Calculated properties

[r2SCAN] NaZnSH in R-3m: V/N = 16.5 Å³/atom
[PBEsol] VMoN in P31m: V/N = 11.1 Å³/atom
[PET-MAD-S 1.6 (machine-learned potential)] Cs2PbCl2At2 in I4/mmm (remark: without LO-TO splitting): highest-frequency Γ mode without LO–TO splitting = 124 cm⁻¹
[HSE12s] ZrIr2Pd in P4/mmm: computed E_gap = 0.00 eV
[r2SCAN] BaCaPI in R3m: computed smallest valence-to-conduction band gap at the same k-point = 1.875 eV
[PET-OMat-S (machine-learned potential)] Al4PAs2Sb in I-42m, +3% strain along the [100] axis, no transverse cell relaxation: strain energy Es = 6.712 meV/atom, σ_uniaxial (tensile > 0) = 2.930 GPa
[RPA@r²SCAN] SrIn5 in P6/mmm (remark: doubtful: it includes the strain energy of another functional's geometry): ΔEf = -0.24 eV per atom
[HSEsol] Sc2NiAl8 in P4/mmm: V/N = 16.2 Å³/atom
[r2SCAN] Pb2Cd2S3Te in Pm, ε_[010] = +3%, uniaxial: strain energy Es = 2.863 meV/atom, σ_uniaxial (tensile > 0) = 0.992 GPa
[rVV10] HfSn2Se4Te2 in C2/m: crystallographic density Dx = 6.068 g/cm^3, average distance from each atom to its closest neighbor = 2.734 Å, a = 13.69 Å, b = 3.888 Å, lattice constant c = 10.36 Å, β angle of the conventional unit cell = 101.6 deg
[HSE06] Pd3In in Pm-3m, ε_[001] = +2%, uniaxial: computed E_gap = 0.00 eV
[PBEsol] Al3Ga2Sb2As3 in Cm, +0.5% biaxial strain in the (001) plane: computed E_gap = 0.81 eV
[PET-OMat-S (machine-learned potential)] Sc3Co6CdIn2 in C2/m (remark: without LO-TO splitting): highest-frequency Γ mode without LO–TO splitting = 252 cm⁻¹
[r2SCAN] Y3MoRu4 in P4/mmm: ΔEf = -0.17 eV per atom
[r2SCAN] cooperite (PtS) (remark: without LO-TO splitting): highest-frequency Γ mode without LO–TO splitting = 473 cm⁻¹
[r2SCAN] SrCa3S4 in Cmmm: ΔEf = -2.47 eV per atom
[PBEsol+DMFT] K2TiRuO6 in Amm2: computed E_gap = 0.00 eV
[r2SCAN] Rb2KTcO4 in I-4, at 5 GPa: computed smallest valence-to-conduction band gap at the same k-point = 1.525 eV
[HISS+SOC] BaRh2GeAs in I4mm, ε_biax = -1.5% in the (001) plane: computed E_gap = 0.00 eV
[HSE12s] Ti2CuAl9 in P-3m1 (remark: without LO-TO splitting): highest-frequency Γ mode without LO–TO splitting = 383 cm⁻¹
[PBEsol] Ta2CrFe in Fm-3m, +3% biaxial strain in the (001) plane, other dimensions held (remark: without LO-TO splitting): highest-frequency Γ mode without LO–TO splitting = 279 cm⁻¹
[r2SCAN] KCoS2 in R3m: ΔEf = -0.82 eV per atom
[PBEsol] PtGaAl2 in Cmcm: Debye temperature from elastic wave velocities = 279.7 K
[HSE06+D3(BJ)] In3GaSe2S2 in R3m, at 6 GPa (remark: without LO-TO splitting): highest-frequency Γ mode without LO–TO splitting = 331 cm⁻¹